Task: estimate the DD-r2SCAN + one-dimensional multiphonon theory with HSE06 coupling result for the Sb_La defect in A-type La2O3 (net spin 1 μB at charge -1 and 0 μB at charge -2, in a metastable form at charge -1) (remark: one charge is never the lowest (negative U); from an extrapolated curve; depends on where the coupling is taken; such values missed their lab check badly, and real capture can be far faster).
Answer: direct multiphonon capture cross-section at 300 K (electron capture at charge -1) 4.2e-19 cm²